Compound	Symmetry	System	Functional	Remark	Result
Ba2STe	P4/mmm	-	AM05	-	energy relative to the R-3m structure 57.14 meV/atom
Sc6Sn2N	Fm-3m	-	SevenNet-0 (machine-learned potential)	-	formation energy -0.94 eV per atom
PbCs₂SeSO₈	R3m	-	PBEsol	doubtful: the cell and its end members may not have kept one structure	energy of mixing from Cs2PbSe2O8 and Cs2PbS2O8 in the R-3m structure 2.937 meV/atom
GaRhSr<sub>2</sub>	R3m, no. 160	-	SevenNet-l3i5 (machine-learned potential)	-	shear modulus (Hill average) 5.49 GPa; Young's modulus (Hill average) 14.96 GPa; elastic constant C11 55.99 GPa; elastic constant C12 43.69 GPa; elastic constant C13 4.32 GPa; elastic constant C33 11.91 GPa
ZrAgZn	P-6m2	-	r2SCAN-L	-	volume 17.9 Å³ per atom
MoPt2-type Pt<sub>2</sub>V	Immm, no. 71	ε<sub>biax</sub> = -0.75% in the (010) plane	r2SCAN+SOC	-	density of states within about 0.2 eV of the Fermi level 0.654 states/eV per atom; mean Fermi velocity 4.750 10⁵ m/s; energy relative to the unstrained cell 1.761 meV/atom; mean in-plane stress, positive in tension -2.538 GPa
InGa4P5	Imm2	-	GAM	-	volume 21.9 Å³ per atom
AlSiS3	P-31m	-	rev-vdW-DF2	-	electron effective mass 0.24 electron masses
MgSc2C	R-3m	-	HSE06	-	bulk modulus 69 GPa
Ni<sub>3</sub>CaSr<sub>2</sub>Si<sub>6</sub>	C2/m, no. 12	-	SevenNet-0 (machine-learned potential)	-	volume 18.6 Å³ per atom
MgSrBaB<sub>2</sub>S<sub>6</sub>	Cm, no. 8	-	PBEsol	doubtful	hole mass (harmonic mean over directions) 0.653 m_e
LuLiSTe	P3m1, no. 156	-	mBEEF	-	electron effective mass 0.79 electron masses
CdI2-type silicon disulfide	-	-	HSE06+D3(BJ)	-	lowest optical phonon at the zone centre (negative if imaginary) 251.4 cm⁻¹
Pb2Sn2Se2TeS	Cm	+0.8% uniaxial strain along [010]	PET-OMAD-S (machine-learned potential)	without LO-TO splitting	highest zone-center phonon 165 cm⁻¹
Na<sub>3</sub>H<sub>2</sub>At	I4/mmm, no. 139	+2% biaxial strain in (001), no Poisson relaxation	PBEsol	-	energy relative to the unstrained cell 2.610 meV/atom; mean in-plane stress, positive in tension 1.022 GPa
SnBePAs	Cc, no. 9	-	TASK	-	electron effective mass 0.31 electron masses